Computed values

r2SCAN+rVV10 gives I4/mmm K2HgO2(101) on P63mc AlN(11-20) an ideal work of separation of 1.15 J m-2, a shortest film–substrate distance of 1.83 Å and an interfacial dipole of -4.01 eV.

r2SCAN+rVV10 gives MoB₂(01−12) with a Bi(0001) overlayer an ideal work of separation of 1.44 J m-2, a W_adh (upper limit 2 × metal surface energy) of 0.62 J m-2, an angle of contact of 0 degrees and an interface spacing of 2.00 Å.